Crystal & System & Method & Remark & Result \\
\hline
the aqueous cleavage of the Ge-H bond of Ge(GeH3)F2-H (a cluster model of germanium) by F⁻ & 3 further explicit waters, etchant at 1 mol/L, associative path & r2SCAN-D4/SMD//B3LYP-D4 & this method missed its lab check & Gibbs free energy of the reactant complex relative to the separated reactants at 25 °C 31.1 kJ mol⁻¹; Gibbs free energy of the first intermediate (adduct) relative to the separated reactants at 25 °C 0.6 kJ mol⁻¹; Gibbs free energy change ΔG on going from the separated reactants to the second TS (Ge–O bond formation) at 25 °C 53.9 kJ mol⁻¹; Gibbs free energy change from the separated reactants to the second intermediate, an adduct, at 25 °C 46.9 kJ mol⁻¹; Gibbs energy of the third transition state relative to the separated reactants (Ge-H breaks and 3 H transfers, 25 °C) 108.0 kJ/mol; free energy of the product complex with respect to the isolated reactants at 25 °C -31.7 kJ mol⁻¹ \\
layered hexagonal phase of AlN containing magnesium at 8.33% and silicon at 8.33% of the cation sites, constrained to stay flat & stress-free, one quasi-random Al40Mg4Si4N48 cell & r2SCAN+rVV10 & - & effective coordination number (ECN) of N 4.6; mean N bond length 1.940 Å \\
substitutional Al on the Zr site with a paired O vacancy at the 180° domain boundary on the (010) plane in polar Pca2₁ ZrO$_{2}$ & with the tetragonal pattern reversed and the polar layers in register, which is locally Pbca, charge +1, defect at (0, 0, 0) and (0.25, -0.25, -0.25) of the non-polar parent's cell, 3-fold O site, one defect per 54 Å² of wall, wall moving with oxygen crossing the cation plane & HSE06 on r2SCAN+rVV10 geometries & not checked against measurements; the defect partly reverses its neighbours; a lower path may be missing; a well on the path isn't counted; uncorrected for its images' field, which can attract the wall & E$_{a}$ for domain-wall motion past the defect (overall, easy direction) 1.236 eV; E$_{a}$ for domain-wall motion past the defect (overall, hard direction) 1.695 eV \\
(101) surface of α-cristobalite SiO$_{2}$ with a single-silanol density of 4.9 nm⁻² & surface O atom (bonded to H and Si, and to In of the adsorbate; level with the adsorbate-free surface's top heavy atom) beside the adsorbed product of the step O-InMe2* + O3 → O-InMe(OOOMe)* (earlier: InMe3 binds at O-H and loses Me as CH4), coverage 0.61 per nm² & r2SCAN ΔSCF on r2SCAN+rVV10 geometries & its lab check passed, but had no case like this; the product may have lower forms & O 1s core-electron binding energy (CEBE) from the adsorbate-free substrate's vacuum level on a scale anchored to one measured line 539.41 eV; O 1s relative binding energy (substrate line set to zero) 1.44 eV; initial-state contribution to the O 1s core-level shift relative to the substrate peak 1.21 eV; final-state term of ΔE$_{B}$(O 1s) relative to the substrate peak 0.23 eV \\